First-principles data

| Formula | Symmetry | System | Method | Remark | Defect formation energy [eV] |
|---|---|---|---|---|---|
| Zr4Mg2CN | No. 164 | neutral N-on-C antisite defect (N(C)), relative to the pure elements, supercell of 32 atoms | HSE06 | doubtful: it includes the strain energy of another functional's geometry | -1.77 |
| RbNaAgSb | P21/m | neutral Rb interstitial, 32-atom cell, from the pure elements | HSE06 | doubtful: it includes the strain energy of another functional's geometry | 1.63 |
| KBr3 (potassium tribromide) | No. 166 | neutral Br monovacancy (V(Br)) (4-fold site), 32-site supercell, μ_Br at the Br-rich limit | TM | doubtful: it includes the strain energy of another functional's geometry | 1.38 |
| Mo13Ti3 | No. 38 | neutral Mo-on-Ti antisite defect (Mo(Ti)) (next to 11 Mo and 3 Ti), 32-site supercell, μ_Ti at the Ti-rich limit | MS1 | doubtful: it includes the strain energy of another functional's geometry | 0.32 |
| La4Te3S | R-3m | neutral Te vacancy (site 2 of 2), 32-atom cell, from the pure elements | r2SCAN | - | 4.28 |
| Mg4In5Ga | P-1 | neutral In-on-Mg antisite (next to 1 Ga, 8 In and 3 Mg), 30-atom cell, from the pure elements | r2SCAN+D3(BJ) | doubtful: it includes the strain energy of another functional's geometry | 0.31 |
| Ag4ScY | No. 65 | neutral Sc-on-Ag antisite defect (Sc(Ag)) (next to 5 Ag, 3 Sc and 2 Y), relative to the pure elements, supercell of 36 atoms | r2SCAN+D3(BJ)-ATM | - | 1.21 |
| AgPtZr4 | No. 123 | neutral Zr-on-Ag antisite defect (Zr(Ag)), relative to the pure elements, supercell of 24 atoms | PBEsol | - | 0.74 |
| Bi2AgPtO6 | No. 146 | neutral interstitial B (B(i)), relative to the pure elements, supercell of 30 atoms | LDA | doubtful: it includes the strain energy of another functional's geometry | -4.02 |
| Ti4RuNi3Si4 | Pm | neutral Ru-on-Ti antisite (site 1 of 4), 24-atom cell, from the pure elements | r2SCAN+SOC | - | 0.87 |
| Zn4AgCa2Ge3 | No. 115 | neutral Ge monovacancy (V(Ge)) (5-fold site), relative to the pure elements, supercell of 30 atoms | LDA | doubtful: it includes the strain energy of another functional's geometry | 1.59 |
| Ni2Co5Ge4 | No. 156 | neutral Co-on-Ni antisite defect (Co(Ni)) (14-fold site), relative to the pure elements, supercell of 33 atoms | PBEsol | - | 0.30 |